3C-SiC, carbon vacancy paired with a silicon vacancy (VC–VSi), 3C, q = 0, S = 1, ~C_3v by PBEsol on HSE06 geometries → total net spin on carbon atoms 1.81 electrons, total net spin on silicon atoms 0.19 electrons
TaN (P6̄m2, No. 187), C bound to the N vacancy by r²SCAN (remark: not checked against measurements) → log₁₀ cv for 50% C trapping at 100 °C (cv in vacancies per host atom) -129.1, log₁₀ cv for 50% C trapping at 400 °C (cv in vacancies per host atom) -71.2, log₁₀ cv for 50% C trapping at 800 °C (cv in vacancies per host atom) -44.4
methylated amorphous SiO2 (a model of SiOCH), with 2.8 Si-CH3 and 1.4 OH per nm², carrying the product of O-H* + Ru(C6H6)(chd) → O-Ru(C6H6)(chd·H)*, reaction Ru(C6H6)(chd·H)* + H2 → RuH(C6H6)(chd·H)* + H* (with that H on an atom that held the fragment), surface cell area 1.45 nm², p = 10 Pa by transition-state theory on optB88-vdW//r2SCAN+rVV10 (remark: not checked against measurements; a by-product's leaving isn't counted; a lower path may exist; a product has no bond to the surface, and might desorb; one patch of a glass that a learned potential made; other bonds change too; the product can fall back, so it assumes a further step that takes 1 s; the slab may have a lower form; with estimated vibrations) → log10 of the site-normalized net reaction rate in s⁻¹ at 150 °C, with competing channels neglected -11.8, log10 of the site-normalized net reaction rate in s⁻¹ at 250 °C, with competing channels neglected -9.1, log10 of the site-normalized net reaction rate in s⁻¹ at 350 °C, with competing channels neglected -8.8, log10 of the site-normalized net reaction rate in s⁻¹ at 450 °C, with competing channels neglected -9.1
gas-phase reaction Al(CH3CH(CH2)CH3)I2 → AlI2 + CH3CH(CH2)CH3 by r2SCAN+rVV10//PBE0-D3(BJ) (remark: not checked against measurements) → molar enthalpy of reaction at 298 K 289.2 kJ mol⁻¹